formula	system	theory	remark	C 1s XPS peak position on a binding-energy scale zeroed at the adsorbate-free surface's vacuum level and calibrated with one measured line [eV]
a-SiO2 functionalized with OH at 4.1 groups/nm²	C atom (in a molecule with no bond to the surface; bonded to 2 H and 2 C) of intact adsorbed Si(nPr)(OMe)3, coverage 0.69 per nm²	PBEsol ΔSCF on r²SCAN+rVV10 geometries	its lab check passed, but had no case like this; one small patch, and a learned potential made the glass; the surface is metastable, as it has a lower form	290.06